Q: What does r2SCAN+rVV10 with HSE06 band edges give for I4/mmm Ba2ZrO4(001) on I-4 ZnIn2Te4(100)?
A: The barrier height for holes going from Ba2ZrO4 to ZnIn2Te4 is -1.37 eV and the barrier height for electrons going from ZnIn2Te4 to Ba2ZrO4 is 1.79 eV.

Q: What does r2SCAN+rVV10 with HSE06 band edges give for the cubic Ag3PO4(110)/orthorhombic NiFe2O4(100) [spinel (110)] heterojunction?
A: The barrier height for holes going from Ag3PO4 to NiFe2O4 is -0.56 eV and the barrier height for electrons going from NiFe2O4 to Ag3PO4 is -1.31 eV.

Task: estimate the r2SCAN+rVV10 with HSE06 band edges result for the monoclinic BiVO4(110)/trigonal SnS2(0001) heterojunction.
Answer: barrier height for holes going from BiVO4 to SnS2 0.73 eV and barrier height for electrons going from SnS2 to BiVO4 1.59 eV

As measured, the interface of Ge with GaP has a valence band offset of 0.8 eV (Ge's edge is the higher, photoemission) and a conduction band offset of 0.77 eV (GaP's edge is the higher, (110) face, amorphous Ge on GaP(110), photoemission).
Q: What does r2SCAN+rVV10 with HSE06 band edges give for the cubic Ge(110)/cubic GaP(110) heterojunction?
A: The barrier height for holes going from Ge to GaP is 1.23 eV and the barrier height for electrons going from GaP to Ge is -0.31 eV.

Q: What does r2SCAN+rVV10 with HSE06 band edges give for the rhombohedral RbYS2(11-20)/cubic SiGe(110) heterojunction?
A: The barrier height for holes going from RbYS2 to SiGe is -2.25 eV and the barrier height for electrons going from SiGe to RbYS2 is -0.03 eV.

Task: estimate the r2SCAN+rVV10 with HSE06 band edges result for P-3m1 SnS2(0001) on P212121 BaGeO3(001).
Answer: barrier height for holes going from SnS2 to BaGeO3 -0.36 eV and barrier height for electrons going from BaGeO3 to SnS2 -3.58 eV

Q: What does HSE06 give for the tetragonal ZnSiAs2(101)/tetragonal CuAlSe2(101) heterojunction, coincidence cell 2 (remark: this method missed its lab check)?
A: The barrier height for holes going from ZnSiAs2 to CuAlSe2 is 0.97 eV and the barrier height for electrons going from CuAlSe2 to ZnSiAs2 is 0.35 eV.

Task: estimate the r2SCAN+rVV10 with HSE06 band edges result for the cubic KBr(110)/cubic GaP(110) heterojunction.
Answer: barrier height for holes going from KBr to GaP -2.93 eV and barrier height for electrons going from GaP to KBr 0.37 eV

Q: What does HSE06 give for I-42d ZnSnAs2(110) on F-43m GaAs(110) (remark: not checked against measurements)?
A: The barrier height for holes going from ZnSnAs2 to GaAs is 0.11 eV and the barrier height for electrons going from GaAs to ZnSnAs2 is -0.57 eV.

Q: What does r2SCAN+rVV10 with HSE06 band edges give for P21/m ZrS3(001) on I41/amd HfSiO4(101)?
A: The barrier height for holes going from ZrS3 to HfSiO4 is 0.16 eV and the barrier height for electrons going from HfSiO4 to ZrS3 is -5.16 eV.

Q: What does r2SCAN+rVV10 with HSE06 band edges give for the cubic La2Zr2O7(110)/monoclinic As2Se3(010) heterojunction?
A: The barrier height for holes going from La2Zr2O7 to As2Se3 is -1.12 eV and the barrier height for electrons going from As2Se3 to La2Zr2O7 is 2.46 eV.

Experiment gives the interface of AlP with Si a valence band offset of 1.35 eV (Si's edge is the higher).
Q: What does r2SCAN+rVV10 with HSE06 band edges give for the cubic AlP(110)/cubic Si(110) heterojunction?
A: The barrier height for holes going from AlP to Si is -1.14 eV.

Task: estimate the r2SCAN+rVV10 with HSE06 band edges result for the tetragonal Ba2ZrO4(001)/cubic InAs(110) heterojunction.
Answer: barrier height for holes going from Ba2ZrO4 to InAs -2.14 eV and barrier height for electrons going from InAs to Ba2ZrO4 2.18 eV

Task: estimate the r2SCAN+rVV10 with HSE06 band edges result for the orthorhombic AlGaN2(100) [wurtzite (11-20)]/tetragonal Cu2ZnGeS4(001) heterojunction.
Answer: barrier height for holes going from AlGaN2 to Cu2ZnGeS4 -0.81 eV and barrier height for electrons going from Cu2ZnGeS4 to AlGaN2 1.91 eV

Q: What does r2SCAN+rVV10 with HSE06 band edges give for the cubic RuSi(110)/tetragonal AlInP2(112) [zincblende (110)] heterojunction?
A: The barrier height for holes going from RuSi to AlInP2 is 0.73 eV and the barrier height for electrons going from AlInP2 to RuSi is -0.76 eV.

Task: estimate the r2SCAN+rVV10 with HSE06 band edges result for the monoclinic MgMoO4(010)/orthorhombic Al2TiO5(010) heterojunction.
Answer: barrier height for holes going from MgMoO4 to Al2TiO5 0.46 eV and barrier height for electrons going from Al2TiO5 to MgMoO4 0.85 eV

Q: What does r2SCAN+rVV10 with HSE06 band edges give for the orthorhombic CdP2(100)/cubic RbAu(110) heterojunction?
A: The barrier height for holes going from CdP2 to RbAu is -0.84 eV and the barrier height for electrons going from RbAu to CdP2 is 1.10 eV.

Q: What does r2SCAN+rVV10 with HSE06 band edges give for the tetragonal CdZnTe2(100) [zincblende (110)]/tetragonal Si3Ge(112) [diamond structure (110)] heterojunction?
A: The barrier height for holes going from CdZnTe2 to Si3Ge is -0.71 eV and the barrier height for electrons going from Si3Ge to CdZnTe2 is -0.01 eV.

Task: estimate the r2SCAN+rVV10 with HSE06 band edges result for the cubic AlAs(110)/hexagonal WSe2(0001) heterojunction.
Answer: barrier height for holes going from AlAs to WSe2 -0.62 eV and barrier height for electrons going from WSe2 to AlAs -0.05 eV

Task: estimate the r2SCAN+rVV10 with HSE06 band edges result for the cubic ScF3(110)/tetragonal MgGeAs2(110) heterojunction.
Answer: barrier height for holes going from ScF3 to MgGeAs2 -5.56 eV and barrier height for electrons going from MgGeAs2 to ScF3 1.72 eV

Q: What does r2SCAN+rVV10 with HSE06 band edges give for the orthorhombic Sc2S3(001)/SiC(110) [F-43m] heterojunction?
A: The barrier height for holes going from Sc2S3 to SiC is -0.34 eV and the barrier height for electrons going from SiC to Sc2S3 is -0.64 eV.

Q: What does r2SCAN+rVV10 with HSE06 band edges give for the tetragonal MgSiAs2(110)/tetragonal CuAlSe2(110) heterojunction (remark: this method missed its lab check)?
A: The barrier height for holes going from MgSiAs2 to CuAlSe2 is 0.18 eV and the barrier height for electrons going from CuAlSe2 to MgSiAs2 is -0.37 eV.

Q: What does r2SCAN+rVV10 with HSE06 band edges give for the monoclinic GdTaO4(001)/tetragonal Ba2TiSi2O8(100) heterojunction (remark: 4f levels left out)?
A: The barrier height for holes going from GdTaO4 to Ba2TiSi2O8 is 0.67 eV and the barrier height for electrons going from Ba2TiSi2O8 to GdTaO4 is 0.41 eV.

Q: What does r2SCAN+rVV10 with HSE06 band edges give for R-3m AgInO2(01-12) on Fm-3m NaI(100)?
A: The barrier height for holes going from AgInO2 to NaI is -0.10 eV and the barrier height for electrons going from NaI to AgInO2 is -2.96 eV.